First-principles data

Compound; System; Theory; Remark; Result
gaseous Pd(OH)(dmap); name: (1-dimethylamino-2-propoxo)(hydroxo)palladium; ωB97M-V//ωB97X-D3(BJ); not checked against measurements; "VIE 7.96 eV; vertical electron affinity 0.84 eV; EA (adiabatic) 1.57 eV; VDE of the anion 2.06 eV"
gaseous Se(NEtMe)2; name: bis(ethylmethylamido)selenium; r2SCAN-D4//ωB97X-D3(BJ); not checked against measurements; "VIE 7.43 eV; EA_ad (anion is a loosely bound fragment complex) 0.33 eV; vertical detachment energy (VDE) of the anion as a loosely bound fragment complex 2.04 eV"
gaseous Ti(CF3)4; name: tetrakis(trifluoromethyl)titanium; B2GP-PLYP-D3(BJ)//ωB97X-D3(BJ); "not checked against measurements; spin-contaminated"; VIE 11.90 eV
gaseous SnEt2Cl; name: chlorodiethyltin; CCSD(T)//ωB97X-D3(BJ); not checked against measurements; "VIE 7.66 eV; adiabatic IP 6.77 eV; vertical electron affinity 1.70 eV; EA (adiabatic) 2.35 eV; VDE of the anion 2.75 eV"